DFT results

Calculations on stannite Cu2HgSiTe4 (space group I-42m) with r2SCAN+rVV10 yield an electric field gradient (EFG) V_zz at copper nuclei of -0.60 ×10²¹ V/m², a η of the EFG at Cu of 0.00, a magnitude of e²qQ/h at the Cu site of 3.18 MHz, a highest zero-field quadrupole resonance frequency of the Cu nuclei of 1.59 MHz, an electric field gradient (EFG) V_zz at silicon nuclei of -0.22 ×10²¹ V/m² and a η of the EFG at Si of 0.00.

With r2SCAN+rVV10, we obtain for C2H4N8O6 (space group P-1) a stiffness matrix element C44 of 9.2 GPa, a stiffness matrix element C55 of 6.3 GPa, a stiffness matrix element C66 of 9.0 GPa, a stiffness matrix element C14 of 5.3 GPa, a stiffness matrix element C15 of -0.8 GPa and a stiffness matrix element C16 of -0.9 GPa.

Calculations on Cs4Pr3BiS8 (space group R-3m) with r2SCAN+rVV10 yield a mean atomic volume of 31.1 Å^3/atom.

Calculations on HgZnP2O7 (space group C2) with DFT (r2SCAN) yield a mean atomic volume of 11.7 Å^3/atom.

Calculations on Sc2TlP (space group R-3m) with DFT (r2SCAN) yield a real part of the dielectric function at 633 nm of 4.2 and an imaginary permittivity ε″ at 633 nm of 17.

Calculations on Ca2ZnBiSb (space group Pmmn) with r2SCAN+rVV10 yield a mean atomic volume of 28.6 Å^3/atom.

With r2SCAN+U+rVV10 shifted to the HSE06 gap, we obtain for Ba2CoBr6 (space group P2_1/c) a long-wavelength refractive index of 1.89, a high-frequency dielectric constant of 3.58, a refractive index at 589 nm of 1.93, a Δn (long-wavelength limit) of 0.018, a birefringence (λ = 589 nm) of 0.018 and an Abbe number of 31.

With DFT (r2SCAN), we obtain for HfTiZn2 (space group P4/mmm) a volume-specific absorption cross-section σ_abs/V of a small sphere in H₂O (400–700 nm) of 17 μm²/μm³ and a volume-specific absorption cross-section σ_abs/V of a small sphere in H₂O (700–1350 nm) of 5.7 μm²/μm³.